Calculated properties

Task: estimate the r2SCAN meta-GGA result for a neutral vacant O site (Va<sub>O</sub>) (site 4 of 5) in Ca<sub>2</sub>VMnO<sub>7</sub> in #8 (33-site supercell).
Answer: net spin moment of the cell 8 μB and largest spin moment on one atom 2.363 μB

Q: What does PBE0 give for a Si-for-Sb substitution (Si<sub>Sb</sub>) in Cs<sub>2</sub>SbSnH in #2 (1 of 6 replaced)?
A: The net spin moment of the cell is 1 μB and the largest spin moment on one atom is 0.182 μB.

Task: estimate the DFT-LDA result for a Sb-for-Ti substitution (Sb<sub>Ti</sub>) in Ba<sub>2</sub>ZrTiO<sub>6</sub> in #225 (1 of 4 replaced) (remark: doubtful).
Answer: net spin moment of the cell 0.119 μB and largest spin moment on one atom 0.024 μB

Q: What does SOGGA give for a Bi-for-Se substitution (Bi<sub>Se</sub>) (next to 3 Cd and 1 Ga) in AgCd<sub>2</sub>GaS<sub>2</sub>Se<sub>2</sub> in #8 (1 of 8 replaced) (remark: doubtful: the moment doesn't fit the electron count, so bands are partly filled on this k-mesh)?
A: The net spin moment of the cell is 0.705 μB and the largest spin moment on one atom is 0.195 μB.

Q: What does r2SCAN meta-GGA give for a neutral vacant Cs site (Va<sub>Cs</sub>) (next to 6 H) in Cs<sub>5</sub>H<sub>4</sub>Br in #12 (30-site supercell)?
A: The net spin moment of the cell is 1 μB and the largest spin moment on one atom is 0.127 μB.

Q: What does DFT (PBEsol) give for a Cr-for-Ca substitution (Cr<sub>Ca</sub>) (10-fold site) in Ca<sub>3</sub>SiO in #74 (4.17% Cr substitution) (remark: doubtful: the moment doesn't fit the electron count, so bands are partly filled on this k-mesh)?
A: The net spin moment of the cell is 4.104 μB and the largest spin moment on one atom is 3.224 μB.

Q: What does rev-vdW-DF2 give for a neutral Se-on-Ga antisite (Se<sub>Ga</sub>) (next to 1 Ga and 3 Se) in Ga<sub>2</sub>SeS in #160 (28-site supercell)?
A: The net spin moment of the cell is 1.071 μB and the largest spin moment on one atom is 0.231 μB.

Q: What does r²SCAN+rVV10 give for a Bi-for-Se substitution (Bi<sub>Se</sub>) in manganese selenide (MnSe) in #129 (1 of 16 replaced) (remark: doubtful)?
A: The net spin moment of the cell is 0.143 μB and the largest spin moment on one atom is 4.217 μB.

Q: What does r2SCAN meta-GGA give for Sc substituting for Ta in ferroelectric LiTaO3 in R3c (1 in 14)?
A: The net spin moment of the cell is 2 μB and the largest spin moment on one atom is 0.525 μB.

Task: estimate the HSE06 hybrid DFT result for neutral interstitial O (O<sub>i</sub>) in CoPt<sub>2</sub>Ni<sub>2</sub> in #160 (35-site supercell) (remark: doubtful: the cells may be in different spin or electronic states, so their differences needn't come from the stated change).
Answer: net spin moment of the cell 32.65 μB and largest spin moment on one atom 2.276 μB

Q: What does r2SCAN meta-GGA give for a Mo-for-Te substitution (Mo<sub>Te</sub>) in paratellurite (tellurium dioxide) (12.5% Mo substitution)?
A: The net spin moment of the cell is 2 μB.

Q: What does r2SCAN meta-GGA give for a neutral V-on-Li antisite in Li2BaMnV2O8 in P-3 (42-atom cell)?
A: The net spin moment of the cell is 19 μB and the largest spin moment on one atom is 4.250 μB.

Task: estimate the r²SCAN+rVV10 result for Co substituting for Ca in Ca2Al2O5 in Ima2 (1 in 8).
Answer: net spin moment of the cell 3 μB and largest spin moment on one atom 2.632 μB

Q: What does r2SCAN meta-GGA give for a P-for-O substitution (P<sub>O</sub>) in SrLa<sub>2</sub>O<sub>4</sub> in #227 (1 of 16 replaced)?
A: The net spin moment of the cell is 1 μB.

Task: estimate the r2SCAN meta-GGA result for a neutral Zn-on-Tl antisite (Zn<sub>Tl</sub>) in TlZnCl<sub>3</sub> in #9 (30-site supercell).
Answer: net spin moment of the cell 1 μB and largest spin moment on one atom 0.367 μB

Q: What does r2SCAN meta-GGA give for a Pt-for-Al substitution (Pt<sub>Al</sub>) in Mn<sub>2</sub>CoAl in #216 (1 of 8 replaced) (remark: doubtful: the moment doesn't fit the electron count, so bands are partly filled on this k-mesh)?
A: The net spin moment of the cell is 65.29 μB and the largest spin moment on one atom is 3.652 μB.

Task: estimate the DFT (PBEsol) result for a Fe-for-Si substitution (Fe<sub>Si</sub>) (site 3 of 3) in strontium metasilicate (SrSiO<sub>3</sub>) in #2 (1 of 6 replaced).
Answer: net spin moment of the cell 4 μB and largest spin moment on one atom 2.760 μB

Q: What does DD-RSH-CAM give for a neutral vacant Li site (Va<sub>Li</sub>) in lithium hydrogen selenide (LiHSe) in #9 (72-site supercell) (remark: doubtful)?
A: The net spin moment of the cell is 1 μB.

Task: estimate the r2SCAN meta-GGA result for a Tl-for-Hg substitution (Tl<sub>Hg</sub>) in Ag<sub>2</sub>HgSnS<sub>2</sub>Te<sub>2</sub> in #5 (1 of 4 replaced) (remark: doubtful).
Answer: net spin moment of the cell 0.110 μB and largest spin moment on one atom 0.018 μB

Task: estimate the DD-RSH-CAM result for a neutral K interstitial in KCuSe in P63/mmc (24-atom cell) (remark: doubtful).
Answer: net spin moment of the cell 0.000 μB and largest spin moment on one atom 0.000 μB

Task: estimate the DFT (PBEsol) result for a neutral vacant Hg site (Va<sub>Hg</sub>) (site 4 of 4) in MgHg<sub>4</sub>Zn<sub>3</sub>S<sub>8</sub> in #156 (48-site supercell) (remark: doubtful).
Answer: net spin moment of the cell 0.182 μB and largest spin moment on one atom 0.038 μB

Q: What does r²SCAN+rVV10 give for a Sr-for-Nb substitution (Sr<sub>Nb</sub>) in monoclinic yttrium niobate (1 of 4 replaced)?
A: The net spin moment of the cell is 3 μB and the largest spin moment on one atom is 0.577 μB.

Q: What does BEEF-vdW give for a Na-for-Sr substitution (Na<sub>Sr</sub>) (site 2 of 2) in Sr<sub>4</sub>RuGaO<sub>8</sub> in #65 (25% Na substitution) (remark: not the ground state)?
A: The net spin moment of the cell is 2 μB and the largest spin moment on one atom is 1.352 μB.

Task: estimate the r2SCAN meta-GGA result for a Cu-for-Co substitution (Cu<sub>Co</sub>) (next to 4 Al, 4 Co and 4 Ta) in Ta<sub>2</sub>Co<sub>3</sub>Al<sub>3</sub> in #115 (1 of 12 replaced) (remark: doubtful).
Answer: net spin moment of the cell 17.87 μB

Q: What does r²SCAN+D3(BJ) give for As substituting for S in SiSSe in C2/m (6.25% As)?
A: The net spin moment of the cell is 1 μB and the largest spin moment on one atom is 0.381 μB.

Q: What does r²SCAN+rVV10 give for a vanadium-for-Ta substitution in tantalum dioxide (TaO<sub>2</sub>) in #88 (1 of 8 replaced) (remark: doubtful: the moment doesn't fit the electron count, so bands are partly filled on this k-mesh)?
A: The net spin moment of the cell is 2.907 μB and the largest spin moment on one atom is 2.163 μB.

Task: estimate the DFT (PBEsol) result for a Cl-for-O substitution (Cl<sub>O</sub>) (site 1 of 3) in HfAsO<sub>4</sub>F in #12 (1 of 16 replaced).
Answer: net spin moment of the cell 1 μB and largest spin moment on one atom 0.272 μB

Q: What does r²SCAN+rVV10 give for a H-for-O substitution (H<sub>O</sub>) (1-fold site) in tetragonal lead titanate (1 of 18 replaced) (remark: doubtful)?
A: The net spin moment of the cell is 0.333 μB and the largest spin moment on one atom is 0.151 μB.

Task: estimate the HSE12 result for a Hf-for-Nb substitution (Hf<sub>Nb</sub>) (site 2 of 2) in MnNb<sub>2</sub>S<sub>4</sub>Se<sub>2</sub> in #156 (1 of 8 replaced) (remark: not the ground state).
Answer: net spin moment of the cell 18.82 μB and largest spin moment on one atom 3.947 μB

Q: What does DFT-LDA give for a neutral B-on-P antisite (site 4 of 4) in B3P2Sb in P3m1 (48-atom cell) (remark: doubtful: the moment doesn't fit the electron count, so bands are partly filled on this k-mesh)?
A: The net spin moment of the cell is 0.631 μB and the largest spin moment on one atom is 0.140 μB.

Task: estimate the r2SCAN meta-GGA result for Mn substituting for Si in beta-Si3N4 in P63/m (1 in 18).
Answer: net spin moment of the cell 3 μB and largest spin moment on one atom 2.415 μB

Task: estimate the DFT-LDA result for a neutral vacant F site (Va<sub>F</sub>) in RbGeFBr<sub>2</sub> in #11 (40-site supercell).
Answer: net spin moment of the cell 1 μB and largest spin moment on one atom 0.871 μB